Computed values

When hexagonal Sc2MgSiO6 (P-6m2, no. 187) is calculated with SevenNet-0 (machine-learned potential), the ΔH_f is -3.0 eV atom⁻¹.
When Ca5Te4Se (C2/m) is calculated with OFR2 (remark: doubtful: it includes the strain energy of another functional's geometry), the ΔH_f is -1.8 eV atom⁻¹.
We ran PET-MAD-S 1.6 (machine-learned potential) on Pt4Cu3 (I4/mmm) and found that its ΔH_f is -0.1 eV atom⁻¹.
We ran PBEsol on monoclinic Nb2SeS (Cm, no. 8) and found that its ΔH_f is -0.9 eV atom⁻¹.
We ran BEEF-vdW on monoclinic ScBi4LaO9 (Cm, no. 8) (remark: doubtful: it includes the strain energy of another functional's geometry) and found that its ΔH_f is -1.9 eV atom⁻¹.
We ran PBEsol on ZrPdAgTl (F-43m) and found that its ΔH_f is -0.3 eV atom⁻¹.
We ran PBEsol on tetragonal Ni2La3N3P2 (I4/mmm, no. 139) and found that its ΔH_f is -1.3 eV atom⁻¹.
We ran LAK on rhombohedral InMnAsSe (R3m, no. 160) (remark: not the ground state; doubtful: it includes the strain energy of another functional's geometry) and found that its ΔH_f is -0.7 eV atom⁻¹.
When orthorhombic BiCuCa (Pnma, no. 62) is calculated with SOGGA, the ΔH_f is -0.5 eV atom⁻¹.
We ran PBEsol on monoclinic Al2CuAu6 (C2/m, no. 12) and found that its ΔH_f is -0.2 eV atom⁻¹.
When tetragonal SiTa (I-4m2, no. 119) is calculated with r²SCAN, the ΔH_f is 0.2 eV atom⁻¹.
We ran HSE06 on hexagonal Co7Rh (P-6m2, no. 187) (remark: doubtful: it includes the strain energy of another functional's geometry) and found that its ΔH_f is -0.1 eV atom⁻¹.
When triclinic WHf2In4O12 (P1, no. 1) is calculated with r²SCAN, the ΔH_f is -2.4 eV atom⁻¹.
We ran AM05 on rhombohedral HgRb2Cs2Sb2 (R-3m, no. 166) (remark: doubtful: it includes the strain energy of another functional's geometry) and found that its ΔH_f is -0.4 eV atom⁻¹.
We ran PBEsol on orthorhombic SnMgSTe (Amm2, no. 38) and found that its ΔH_f is -0.6 eV atom⁻¹.
We ran PBEsol on rhombohedral Al3Se2 (R-3m, no. 166) and found that its ΔH_f is -0.3 eV atom⁻¹.